Simulation summary

| compound | symmetry | case | functional | remark | result |
|---|---|---|---|---|---|
| Si2Cl6 adsorbed on GaN(0001), with OH on three in four of the top Ga atoms and H2O on the rest | - | coverage 0.95 per nm², reacted: split into Si2O2H2Cl4 (with H2O2 from the surface, unbound) and 2 × Cl (on Ga), 2 Si-Cl bonds opened | rev-vdW-DF2//r2SCAN+rVV10 | not checked against measurements; the slab has an unscreened polarization field; the surface is metastable, as it has a lower form; other products may be lower | reactive adsorption energy E_ads vs. gas-phase adsorbate (more negative = stronger binding) -1.97 eV |
| IrCl(CO)3 adsorbed on Ir(111) with a precoverage of 5.8 NH nm⁻² | - | simulation cell of 1.03 nm² in the surface plane | optB88-vdW//rev-vdW-DF2 | the same calculation in rev-vdW-DF2 missed its lab check on clean surfaces; a bond is so stretched that an adsorbate may be little more than its pieces; the layer rearranges into a higher form than its reference, and a lower one may exist | adsorption energy E_ads (negative = bound) -2.78 eV |
| breakup of surface-bound HCO into an adsorbed CH fragment and one oxygen adatom on the scandium/silicon-terminated (010) face of ScSi (c the shortest axis, b the longest) | - | - | harmonic transition-state theory on rev-vdW-DF2 | this method missed its lab check on barriers | log10 of the forward rate constant in s⁻¹ at 200 °C 5.9; log10 of the forward rate constant in s⁻¹ at 300 °C 7.2; log10 of the forward rate constant in s⁻¹ at 400 °C 8.1; log10 of the reverse rate coefficient in s⁻¹ per surface site at 300 °C, for unit coverages of the reacting species -1.2 |
| C | Fd-3m | Ge on C's site next to Mg on C's site, net spin 0 μB at charge 0 and 1 μB at charge -1 | DD-r2SCAN | it has rearranged away from the named sites; such values missed their lab check | vertical photoluminescence energy for electron capture at charge 0 0.37 eV; vertical optical transition energy for electron ionization at q = -1 2.53 eV; vertical emission energy for radiative hole capture at charge state -1 3.06 eV; vertical photoionisation energy for hole release from charge state 0 5.21 eV |
| indium zinc oxide (amorphous, 1 In per 2 Zn) | - | O atom (neighbours In at 2.05 Å (which has 4 O), In at 2.20 Å (6 O), In at 2.45 Å (6 O), In at 2.49 Å (6 O); 2.19 Å from the defect) at an O vacancy (charge +2; the missing O was bonded to 2 In and 2 Zn; nearest metals In at 2.2 Å, Zn at 2.2 Å, In at 2.3 Å, Zn at 2.8 Å and Zn at 3.4 Å), broadening = 1 eV, energy calibrated to expt. ZnO peak | LAK with a full core hole on r2SCAN geometries | not checked against measurements; a learned potential made the glass | O K-edge σ_abs at peak 1 of 2 1.05 Mb; cross section at the 2nd of 2 maxima in the O K-edge NEXAFS 0.68 Mb |
| surface step Ti(CH3)Cl3* + H* → Ti(CH3)Cl2* + HCl* on the Si-terminated (111) surface of C54 TiSi2 with 17.6 pre-adsorbed H per nm² | - | simulation cell of 1.36 nm² in the surface plane | RPBE//rev-vdW-DF2 | the surface itself rearranges; the layer rearranges into a higher form than its reference, and a lower one may exist; it may split as it lands; the layer has a lower arrangement that the search missed; the barrier may be far too high, as the path may not begin at the reactant's lowest pose; the search may have missed a lower arrangement of the layer; may include a further rebuilding of the surface | activation energy Ea (reference: reactants adsorbed separately) 2.60 eV |
| one V atom on free-standing monolayer h-BN with a 21.8° tilt boundary of pentagons and heptagons, with N-N bonds | - | - | HSE06+rVV10 on r2SCAN+rVV10 geometries | the same calculation in r2SCAN+rVV10 missed its lab check | E_bind at the most favourable binding site, free-atom reference, positive when bound 2.34 eV; relative energy of the permeation transition state (reference: isolated atom) 0.38 eV; ΔE_min (ref. adatom on pristine sheet) -1.79 eV; relative energy of the pass-through transition state (zero: adatom on pristine sheet) 0.93 eV |
| monoclinic ZrO2 | P21/c | C on O's site next to Sc on Zr's site, charge 0, spin 1/2, on the O site with 3 Zr at a mean 2.09 Å, about C1 symmetry, nucleus: O with 3 Zr at 2.01 to 2.11 Å, 2.82 Å from the atom with the most spin | r2SCAN on HSE06 geometries | this charge is never the stable one | ¹⁷O quadrupole coupling constant 0.75 MHz; Voronoi spin population of the atom 0.013 electrons |
| InAlP2 in the P-4m2 structure with 12.5% Zn occupancy of the In sublattice (1.4×10²¹ cm⁻³) | - | ordered alloy, periodic dopants in charge state q = 0, undoped lattice parameters from r2SCAN, w/o SOC | LAK on r2SCAN geometries | not checked against measurements | Fermi energy measured down from the top of the valence band in the dopant-free host with as many holes and a uniform neutralizing background 0.279 eV |
| F atom adsorbed on the Al/Ru-terminated (110) surface of RuAl | - | - | rev-vdW-DF2 | this method missed its lab check | adsorption energy E_ads (negative = bound) -4.77 eV; formation energy (reference species: HF(g), H2(g)) -0.88 eV |
| corundum (alumina) | - | Nb on the Al site (Nb_Al), total spin moment of 2 μB in the 0 charge state and 3 μB in the -1 charge state | DD-r2SCAN | such values missed their lab check | free-to-bound emission linewidth at 0 K (electron capture in charge state 0) 0.74 eV; photoluminescence linewidth at 0 K for recombination of a valence-band hole with the defect in charge state -1 0.76 eV |
| gallium zinc oxide (amorphous, 1 Ga per 2 Zn) | - | O atom (bonded to 4 Zn; 2.90 Å from the defect) at an O vacancy holding one H (charge +1; as H on metal; the missing O was bonded to 1 Ga and 3 Zn; nearest metals Ga at 1.8 Å, Zn at 2.3 Å, Zn at 2.4 Å, Zn at 2.5 Å and Zn at 3.6 Å) | r2SCAN | not checked against measurements; a learned potential made the glass; without the cell's charged background, about 0.2 eV higher per unit of positive charge; with the core hole its sign may differ | initial-state contribution to the O 1s binding energy shift from the average over O atoms in the defect-free film 0.01 eV; O 1s BE shift (initial state only, same atom, defective minus pristine) 0.24 eV |
| clean (110) surface of molybdenum | - | Si atom (bonded to 2 H and 2 N, and to 4 Mo of the surface) of intact adsorbed SiH2(NEt2)2, adsorbed at an areal density of 0.65/nm² | r2SCAN ΔSCF on r2SCAN+rVV10 geometries | its lab check passed, but had no case like this; at best metastable, as a reacted form is lower | EB(Si 2p3/2) (EF = 0, calibrated to one experimental line) 100.70 eV |
| clean (0001) surface of ruthenium | - | band of the umbrella of CH3 bonded to three Ru (one mode per cell) at the reacting site before the step Me* → CH2* + H* (earlier: Me is adsorbed alone), lateral cell size 1.0 nm² | rev-vdW-DF2 | not checked against measurements | surface-normal component of the infrared intensity per cell 19 km/mol |
| Ia-3 In2O3 with 9.5×10²⁰ Mn atoms/cm³ occupying 3.12% of the In positions | - | charge-neutral periodic doping, site bonded to 6 oxygen atoms, cell fixed to the undoped r2SCAN lattice, dopant site symmetry 2, no spin-orbit interaction | TASK on r2SCAN geometries | not checked against measurements; another form is close in energy, and other methods may prefer it | mean energy of the second-lowest minority-spin Mn d level in the conduction band relative to the VBM 5.89 eV; lowest energy of the second-lowest minority-spin Mn-d-like band in the conduction band above the valence band maximum 5.64 eV; E_top − E_VBM of the second-lowest minority-spin Mn d-derived level in the conduction band 6.09 eV; filling fraction of the second-lowest Mn d level in the conduction band for the minority spin 0.0 %; Mn-projected weight of the second-lowest minority-spin Mn d level in the conduction band 54 % |
| aqueous conversion of [Ru(C2H3O2)(OH)3(H2O)2] (octahedral, triplet, ligand bound by 1 carboxyl O) to [Ru(C2H3O2)(OH)3(H2O)] (trigonal bipyramidal, singlet, ligand bound by 1 carboxyl O) | - | balanced by liquid water; ligand, in any protonation state: acetate | ωB97M-V/SMD//B3LYP-D4 with no outer waters | not checked against measurements | change in standard Gibbs free energy at 25 °C -12.1 kJ/mol |